bixbyite In2O3 in Ia-3, Mo on In's site, charge +2, spin 1/2, on the In site with 6 O at a mean 2.19 Å, about C2 symmetry, nucleus: In with 6 O at 2.16 to 2.31 Å, 3.82 Å from the atom with the most spin, mean of 2 alike; DD-PBE0 on HSE06 geometries (remark: rough, as it's sensitive to the k-mesh; the isotropic part lacks core polarization); Fermi contact hyperfine parameter a of ¹¹⁵In: 8.61 MHz; b(¹¹⁵In) (A∥ = a + 2b): 0.66 MHz